Compound, Symmetry, Case, Method, Lowest optical phonon frequency at Γ (imaginary shown as negative) [1/cm]
Hg7Cu, Fmmm, on the lattice of Ag7Cu, r2SCAN meta-GGA, 16.33
SnGe3Se2Te2, Cm, -, PET-OMat-S (machine-learned potential), 54.00
BaHfBi2, R-3m, -, rev-vdW-DF2, 71.15
LaIrH6, R-3m, -, vdW-DF-cx, 85.86
PtCu2, Fm-3m, -, EAM (force field), 191.2
Ti2Se, P63/mmc, on the lattice of Ti2Te, HSE06 hybrid DFT, 89.66
La3RuZn2, P4/mmm, (001) in-plane biaxial strain of -0.8%, HSE06 hybrid DFT, 50.56
Al4S4TeSe, Cm, (100) in-plane biaxial strain of -4.5%, HSE06+D3(BJ), 55.19
YCu4Zn2, I4/mmm, -, HSE06 hybrid DFT, 97.54
Co5Al4Si, P4/mmm, -, MACE-MPA-0 (machine-learned potential), 101.2
Ti2N2O, I4/mmm, on the lattice of Zr2N2O, GGA-PBEsol, -191.2
ZrRu2Sn, Fm-3m, +0.5% biaxial strain in the (001) plane, MACE-MPA-0 (machine-learned potential), 191.9